First-principles data

NiCaIO6 (space group P312)
functional: r2SCAN meta-GGA
magnetic moment: 0.11 Bohr magnetons per atom

AgBiCr2O8 (space group P-3m1)
functional: r2SCAN meta-GGA
average Bader charge of Ag: 0.81 e
average Bader charge of Bi: 2.18 e
average Bader charge of Cr: 2.20 e
average Bader charge of O: -0.92 e

Zn9Co2Zr3 (space group Immm)
functional: r2SCAN meta-GGA
magnetic moment: 0.15 Bohr magnetons per atom

InCdCsF6 (space group Imma)
functional: r2SCAN + spin-orbit coupling
hole-band spin splitting: 0.00 meV
valence-band linear Rashba/Dresselhaus spin-splitting coefficient: 0.00 eV Å
spin-orbit-induced spin splitting in the conduction band: 0.00 meV
CB spin-splitting coefficient α: 0.00 eV Å

LiInSe2O8 (space group C2/m)
functional: r2SCAN meta-GGA
heat of formation: -1.18 eV per atom

Pt3PdB2 (space group Pm)
functional: r2SCAN meta-GGA
remark: metallic, and in good metals electrons carry most of the heat
bulk-to-shear modulus ratio: 3.90
longitudinal sound velocity vL: 4.43 km s⁻¹
vt: 1.94 km s⁻¹
average speed of sound: 2.19 km s⁻¹
Debye characteristic temperature: 277 K
minimum lattice thermal conductivity κ_min: 0.84 W/(m·K)

Y12Ni6Pb (space group Im-3)
functional: r2SCAN meta-GGA
average spin moment ms per Ni site including the moments it induces: 0.30 μ_B

AlZnCo2 (space group Fm-3m)
functional: r2SCAN meta-GGA
CIELAB lightness: 77
color coordinate a*: 4
b*: 6
metric chroma C*ab: 7